Simulation summary

formula  symmetry  case  theory  remark  result
Al₂GaCo₃  P4/mmm  (001) surface, top layer a half-occupied layer of Ga, then Co  r²SCAN  -  work function 4.5 eV
MgTi0.5Cr1.5O4  C2/m  random alloy  r²SCAN+U  -  mixing enthalpy ΔH_mix 6.4 meV per atom; enthalpic interaction parameter 0.119 eV per shared site; D_calc 4.26 g/cm^3; relative volume of mixing ΔV_mix/V_Vegard 0.0 %
PtMgBa₃O₆  R3̄c  (011̄2) surface, top layer O, then Ba, from the bulk band edges  HSE  -  ionization energy 5.0 eV
IGZO (InGaZnO₄)  P2/m  H–vacancy complex (Hᵢ–V_In), ordered arrangement of the alloy atoms  HSE  v_In–H_i(+2) can rearrange into a lower defect; the host may rearrange around v_In–H_i(+2); the host may rearrange around v_In(0)  E_bind (> 0 is attractive) for p-type limit, EF = Ev 1.79 eV